Calculated properties

formula  system  theory  remark  energy of the separated products relative to the separated reactants [eV]  energy of reaction ΔE<sub>r</sub> at the most favourable site studied (reactants and products both separated) [eV]  ΔE<sub>rxn</sub> from separated reactants to products still adsorbed on the surface [eV]  energy required to desorb the gaseous product [eV]
amorphous SiO<sub>2</sub> surface with 4.1 OH groups per square nanometer  reaction (O)2Al(OiPr)* + H2O → (O)2Al(OH)* + iPrOH (co-reactant's ligand exchange; following O-H* + AlMe2(OiPr) → O-AlMe(OiPr)* + CH4 and then O-H* + O-AlMe(OiPr)* → (O)2Al(OiPr)* + CH4; the grafted Al is bonded to two O, one OH and one Si of the surface), 1.45 nm² cell  HSE06-D3(BJ)//r2SCAN+rVV10  not checked against measurements; one patch of a glass that a learned potential made  0.32  0.09  -1.49  1.81